First-principles data

Q: What does PET-OMAD-S (machine-learned potential) give for NbTaC2 (space group P-6m2)?
A: The mean atomic volume is 11 A^3/atom.

Task: estimate the DFT-r2SCAN result for WV3Si8 (space group Immm).
Answer: density of states within about 0.4 eV of the Fermi energy 0.354 states/eV per atom